Calculated properties

According to r²SCAN, the H–C complex (H_{i}–C_{Si}) in β-silicon nitride (net spin 1 μB at charge 0 and 0 μB at charge -1, in a metastable form at charge -1) (remark: one charge is never the lowest (negative U); it has rearranged away from the named sites; such barriers missed their lab check, and real ones can be far lower) has a classical activation energy for electron capture at charge 0, from the CC diagram of 0.22 eV, an electron capture barrier from Marcus theory (initial charge state 0) of 0.00 eV and a hole capture barrier from Marcus theory (initial charge state -1) of 0.34 eV.